Calculated properties

| compound | symmetry | functional | result |
|---|---|---|---|
| LaMnCoC₂ | No. 119 | r2SCAN | maximum magnon velocity 33 km/s |
| Ti₂FeAu | No. 123 | r2SCAN | maximum magnon velocity 39 km/s; magnon velocity (minimum) 32 km/s |
| Rb₄Fe₂O₅ | No. 15 | r2SCAN | maximum magnon velocity 28 km/s |
| olivine iron germanium sulfide | - | r2SCAN | maximum magnon velocity 12 km/s; magnon velocity (minimum) 2.3 km/s |
| NaMnO2 | Pmmn | r2SCAN | maximum magnon velocity 21 km/s |